crystal	symmetry	case	theory	remark	result
SnGeSi4	P3m1	-0.8% [0001] uniaxial strain	DFT (LDA)	-	cell volume per atom 21.8 Å³/atom
HfTiSe2Te2	P3m1	+2% equibiaxial strain in (0001)	PBEsol+DMFT	-	largest local d moment surviving at long times in the paramagnet 0.112 Bohr magnetons; largest instantaneous d-electron local moment 1.482 Bohr magnetons; quasiparticle mass enhancement 1.128
Mg3Pd6Ag2Au	C2/m	+1.6% equibiaxial strain in (001)	DFT (PBEsol)	-	cell volume per atom 15.8 Å³/atom
In3GaTe4I4	P1	-	r2SCAN+D3(BJ)	-	E_f -0.63 eV/atom
Zn8SeTe7	P3m1	-	hybrid DFT (HSE06)	-	cell volume per atom 28.3 Å³/atom
AgB	P-3m1	using the PtB cell parameters	DFT (PBEsol)	-	in-plane ρ0 × λ (⊥ c) 7.468 10⁻¹⁶ Ω m²; bulk resistivity × MFP, c direction 8.641 10⁻¹⁶ Ω m²
TiV5W2	I4/mmm	-	DFT (PBEsol)	-	resistivity ρ at 300 K 20.3 uOhm cm
Y2HfC3	I4/mmm	-	DFT (r2SCAN)	-	calculated Eg 0.00 eV
La2TiNbGe2	P-4m2	-	r2SCAN+D3(BJ)+SOC	-	calculated Eg 0.00 eV
InGaZnO4 (indium gallium zinc oxide)	R3m	+1% equibiaxial strain in (10-10)	DFT (r2SCAN)	-	cell volume per atom 11.8 Å³/atom
CaCdF4	P4/mmm	1/1 superlattice	r2SCAN+D4	-	cell volume per atom 13.3 Å³/atom
Sc2AgSn	Fm-3m	-	DFT (PBEsol)	-	stiffness matrix element C44 56.96 GPa; ν (Hill average) 0.342
K3Ta2AsO9	P-3m1	-	DFT (r2SCAN)	without LO-TO splitting	highest optical phonon frequency at Γ 904 cm-1
V6Al2C	Immm	-	DFT (r2SCAN)	without LO-TO splitting	highest optical phonon frequency at Γ 732 cm-1
GaB2P3	P3m1	+0.8% equibiaxial strain in (0001)	DFT (r2SCAN)	-	out-of-plane strain normal to (0001) -0.225 %
TeSO6	R-3	-	RPA@r2SCAN	-	E_f -0.61 eV/atom